Calculated properties

Calculations on trigonal HfMoN2 [P-3m1, trigonal] (+2.25% uniaxial strain parallel to [1-100]) with SCAN yield a density of states N(E) averaged over approximately EF ± 0.2 eV of 0.336 states/eV per atom.

Calculations on tetragonal Pb2NbSnO6 [I4/m, tetragonal] with TPSS yield a density of states N(E) averaged over approximately EF ± 0.2 eV of 0.546 states/eV per atom.

Calculations on cubic antimony [Fm-3m, cubic] with PBE yield a density of states N(E) averaged over approximately EF ± 0.2 eV of 0.720 states/eV per atom and an average vF of 13.45 10⁵ m/s.

With PBEsol, we obtain for hexagonal tungsten mononitride [P63mc, hexagonal] (-1.2% (10-10) biaxial strain) a density of states N(E) averaged over approximately EF ± 0.2 eV of 0.653 states/eV per atom, an average vF of 4.004 10⁵ m/s, an energy difference ΔE with respect to the unstrained lattice of 5.116 meV atom⁻¹ and an average of the two in-plane principal stresses (tension taken as positive) of -5.558 GPa.